{"formula": "diamond cubic Si", "case": "complex formed by a substitutional zinc impurity and a substitutional zinc impurity, charge 0, spin 1, about D3d symmetry, nucleus: Si with 3 Si at 2.34 to 2.36 Å and 1 Zn at 2.38 Å, with the most spin, mean of 6 alike", "xc": "HSE06", "remark": "the ground state is unsure; probably depends on the cell's size", "net spin on the atom (in its Voronoi cell) [electrons]": 0.117, "net s spin on the atom (in its PAW sphere) [electrons]": 0.005, "net p spin on the atom (in its PAW sphere) [electrons]": 0.051, "net d spin on the atom (in its PAW sphere) [electrons]": 0.002}
{"formula": "4H-SiC", "case": "complex formed by boron at the carbon position and fluorine at the carbon position, 4H polytype, charge +1, spin 1/2, on the quasi-cubic site of C and the quasi-cubic site of C, about C1 symmetry, nucleus: Si with 3 C at 1.84 to 1.86 Å, with the most spin", "xc": "HSE06", "remark": "this charge is never the stable one", "net spin on the atom (in its Voronoi cell) [electrons]": 0.328, "net s spin on the atom (in its PAW sphere) [electrons]": 0.021, "net p spin on the atom (in its PAW sphere) [electrons]": 0.133, "net d spin on the atom (in its PAW sphere) [electrons]": 0.003}